## hexagonal ordered Hf1.5Ti0.5B2N [P-6m2]
PBEsol results
net magnetic moment μ: 0.00 μB/atom

## Ir3AlSi3 [P41212], (102) surface
r²SCAN results
remark: perhaps lowered by a distortion
surface energy: 1.91 J/m2

## orthorhombic manganese selenite [Pnma]
Boltzmann equation in r2SCAN+U results
κ_C/(κ_P + κ_C) at room temperature (r2SCAN+U phonon BTE): 12.11 %
r2SCAN+U BTE mode-averaged phonon linewidth normalized by frequency at room temperature: 3.21 %

## ZnSn2O5 [Cmcm]
AMSET (on r2SCAN's bands) results
photodiode electron mobility μ_n: 104.6 cm²/Vs
μ_h (photodiode): 7.1 cm²/Vs

## cubic Fe5AlS8 [F-43m]
PBEsol results
modulus of rigidity: 51 GPa
modulus of elasticity in tension: 136 GPa

## rhombohedral K3Nd4InTe8 [R-3m], temperature: 300
r2SCAN+rVV10 results
maximum directional lattice thermal conductivity at room temperature from the Boltzmann transport equation with r2SCAN: 1.46 W m⁻¹ K⁻¹
mean κ_lat at room temperature with no phonon–isotope scattering (r2SCAN phonon BTE): 1.32 W m⁻¹ K⁻¹
four-phonon contribution to the total scattering rate of heat-carrying phonons at room temperature (dispersion-corrected r2SCAN): 20 %
Λ_50 at room temperature (phonon BTE, r2SCAN): 10.5 nm
lattice thermal conductivity κ_a at room temperature from r2SCAN BTE calculations: 1.46 W m⁻¹ K⁻¹
lattice thermal conductivity along the b axis at room temperature (BTE, r2SCAN): 1.46 W m⁻¹ K⁻¹

## rhombohedral indium nitride [R3m]
r²SCAN results
enthalpy of formation: -0.09 eV atom⁻¹
expt.: InN (P63mc): formation enthalpy -4.8 kcal/mol (298 K)

## orthorhombic ZnIn2GeN4 [Pmn21], temperature: 300, grain: 20
Boltzmann equation in PET-MAD, on a structure that the potential relaxed and DFT didn't results
relative coherence contribution to the lattice thermal conductivity at room temperature (BTE, machine-learned potential): 0.00 %
relative contribution of four-phonon processes to the scattering of heat-carrying modes at room temperature, from the Boltzmann transport equation with a machine-learned potential: 4.0 %
κ-weighted median phonon MFP (MLIP, BTE, 300 K): 263.8 nm
lattice thermal conductivity along the a axis at room temperature from the Boltzmann transport equation with a machine learning interatomic potential: 33.73 W m⁻¹ K⁻¹
lattice thermal conductivity κ_b at room temperature from BTE calculations with an ML potential: 35.64 W m⁻¹ K⁻¹
lattice thermal conductivity κ_L in the c direction at room temperature from the phonon BTE with a machine learning interatomic potential: 37.42 W m⁻¹ K⁻¹